{"formula": "Ca4Pd3Ge", "sg": "No. 25", "xc": "r2SCAN meta-GGA", "electrons per atom (filled shells, Pd 4d)": 9.6, "band centre from the Fermi level (filled shells, Pd 4d) [eV]": -2.79, "electrons per atom (filled shells, Ge 4s)": 1.7, "band centre from the Fermi level (filled shells, Ge 4s) [eV]": -8.38, "electrons per atom (filled shells, Ge 4p)": 3.7, "band centre from the Fermi level (filled shells, Ge 4p) [eV]": -2.13}
{"formula": "Sm5Ga3", "sg": "No. 130", "xc": "r2SCAN meta-GGA", "electrons per atom (filled shells, Sm 5d)": 2.1, "band centre from the Fermi level (filled shells, Sm 5d) [eV]": -1.38, "electrons per atom (filled shells, Ga 4s)": 1.2, "band centre from the Fermi level (filled shells, Ga 4s) [eV]": -6.05, "electrons per atom (filled shells, Ga 4p)": 2.4, "band centre from the Fermi level (filled shells, Ga 4p) [eV]": -1.47}
{"formula": "LaNiSn2", "sg": "Cmcm", "xc": "r2SCAN meta-GGA", "electrons per atom (filled shells, La 5d)": 2.2, "band centre from the Fermi level (filled shells, La 5d) [eV]": -2.29, "electrons per atom (filled shells, La 4f)": 0.2, "band centre from the Fermi level (filled shells, La 4f) [eV]": -1.52, "electrons per atom (filled shells, Ni 3d)": 8.9, "band centre from the Fermi level (filled shells, Ni 3d) [eV]": -1.91}
{"formula": "Ba2MgSi2O7", "sg": "No. 113", "xc": "r2SCAN meta-GGA", "electrons per atom (filled shells, Ba 5p)": 5.9, "band centre from the valence band top (filled shells, Ba 5p) [eV]": -9.84, "electrons per atom (filled shells, Si 3p)": 0.9, "band centre from the valence band top (filled shells, Si 3p) [eV]": -3.37, "electrons per atom (filled shells, O 2p)": 5.3, "band centre from the valence band top (filled shells, O 2p) [eV]": -1.79}
{"formula": "Sc2Ni2Ge", "sg": "No. 15", "xc": "r2SCAN meta-GGA", "electrons per atom (filled shells, Sc 3d)": 1.9, "band centre from the Fermi level (filled shells, Sc 3d) [eV]": -2.16, "electrons per atom (filled shells, Ni 3d)": 8.9, "band centre from the Fermi level (filled shells, Ni 3d) [eV]": -2.25, "electrons per atom (filled shells, Ge 4s)": 1.4, "band centre from the Fermi level (filled shells, Ge 4s) [eV]": -9.45}
{"formula": "Cs2CdMnBr6", "sg": "No. 166", "xc": "r2SCAN+U+rVV10", "electrons per atom (filled shells, Cs 5p)": 6.0, "band centre from the valence band top (filled shells, Cs 5p) [eV]": -6.97, "electrons per atom (filled shells, Cd 4d)": 10, "band centre from the valence band top (filled shells, Cd 4d) [eV]": -7.63, "electrons per atom (filled shells, Mn 3d)": 5.2, "band centre from the valence band top (filled shells, Mn 3d) [eV]": -3.21}
{"formula": "CaPd2Zn9", "sg": "I41/amd", "xc": "r2SCAN meta-GGA", "electrons per atom (filled shells, Pd 4d)": 9.6, "band centre from the Fermi level (filled shells, Pd 4d) [eV]": -3.44, "electrons per atom (filled shells, Zn 3d)": 10, "band centre from the Fermi level (filled shells, Zn 3d) [eV]": -7.55}
{"formula": "IrIn5", "sg": "I4/mcm", "xc": "r2SCAN meta-GGA", "electrons per atom (filled shells, Ir 5d)": 8.1, "band centre from the Fermi level (filled shells, Ir 5d) [eV]": -2.58, "electrons per atom (filled shells, In 5s)": 1.1, "band centre from the Fermi level (filled shells, In 5s) [eV]": -5.48, "electrons per atom (filled shells, In 5p)": 1.9, "band centre from the Fermi level (filled shells, In 5p) [eV]": -3.59}
{"formula": "Pd5AlP", "sg": "No. 123", "xc": "r2SCAN meta-GGA", "electrons per atom (filled shells, Pd 4d)": 9.2, "band centre from the Fermi level (filled shells, Pd 4d) [eV]": -3.46, "electrons per atom (filled shells, Al 3p)": 2.0, "band centre from the Fermi level (filled shells, Al 3p) [eV]": -4.11, "electrons per atom (filled shells, P 3p)": 3.5, "band centre from the Fermi level (filled shells, P 3p) [eV]": -5.41}
{"formula": "LuOCl", "sg": "No. 166", "xc": "r2SCAN+rVV10", "electrons per atom (filled shells, Lu 5d)": 1.3, "band centre from the valence band top (filled shells, Lu 5d) [eV]": -2.52, "electrons per atom (filled shells, Lu 4f)": 14, "band centre from the valence band top (filled shells, Lu 4f) [eV]": -1.88, "electrons per atom (filled shells, O 2p)": 4.9, "band centre from the valence band top (filled shells, O 2p) [eV]": -2.10}
{"formula": "LaZrIn2", "sg": "No. 123", "xc": "r2SCAN meta-GGA", "electrons per atom (filled shells, La 5d)": 2.3, "band centre from the Fermi level (filled shells, La 5d) [eV]": -1.78, "electrons per atom (filled shells, La 4f)": 0.2, "band centre from the Fermi level (filled shells, La 4f) [eV]": -0.93, "electrons per atom (filled shells, Zr 4d)": 3.1, "band centre from the Fermi level (filled shells, Zr 4d) [eV]": -1.48}
{"formula": "FrMn2P6O18", "sg": "C2/m", "xc": "r2SCAN+U", "electrons per atom (filled shells, Mn 3d)": 5.0, "band centre from the Fermi level (filled shells, Mn 3d) [eV]": -3.39, "electrons per atom (filled shells, P 3p)": 1.0, "band centre from the Fermi level (filled shells, P 3p) [eV]": -7.03, "electrons per atom (filled shells, O 2p)": 4.8, "band centre from the Fermi level (filled shells, O 2p) [eV]": -4.70}